Calculated properties

Formula	Symmetry	Theory	Result
TaWC	P3m1, #156	PBEsol	calculated band gap 0.0 eV
In2GaN3	Immm, #71	PET-OMat-S+D3(BJ) (machine-learned potential)	lowest optical phonon at the zone centre (negative if imaginary) -144.4 cm⁻¹